Simulation summary

MnFeNi<sub>6</sub> [Cmmm, orthorhombic] / r2SCAN / volume per atom: 11 Å³ per atom
ZnS<sub>2</sub>O<sub>5</sub> [Pbcn, orthorhombic] / PBEsol / theoretical band-gap energy: 3.3 eV
CdSn<sub>5</sub>Se<sub>6</sub> [Cmm2, orthorhombic] / rVV10 / lattice parameter a: 7.594 angstrom / cell length b: 22.29 angstrom / c-axis lattice parameter: 4.097 angstrom / calculated density: 5.650 g/cm^3 / nearest-neighbor distance averaged over all atoms: 2.899 angstrom / d<sub>min</sub>(Cd–first shell): 2.733 angstrom
MnGaTaO<sub>5</sub> [C2/c, monoclinic] / PBE+U / lattice parameter a: 6.421 angstrom / cell length b: 9.215 angstrom / c-axis lattice parameter: 7.441 angstrom / β angle of the conventional unit cell: 113.2 deg
ordered Ge<sub>0.125</sub>Sn<sub>0.875</sub> [P-43m, cubic], +0.8% strain applied along the [110] axis / PBEsol / volume per atom: 33 Å³ per atom
Sc<sub>3</sub>BSn [Pm-3m, cubic] / r2SCAN / softest optical mode frequency at q = 0 (negative if unstable): 125.3 cm⁻¹
zinc-blende GaBi [F-43m, cubic], (110) biaxial strain, ε<sub>∥</sub> = -3%, ε<sub>⊥</sub> = 0 / PET-MAD-S 1.6 (machine-learned potential) (remark: without LO-TO splitting) / highest Γ-point phonon frequency: 205 cm⁻¹
Ag<sub>4</sub>PdNiSn<sub>2</sub> [P-4m2, tetragonal] / PET-OMat-S (machine-learned potential) (remark: doubtful: it relaxed to a cell whose proportions differ from the given one's by over 8%) / elastic stiffness coefficient c<sub>44</sub>: 37.46 GPa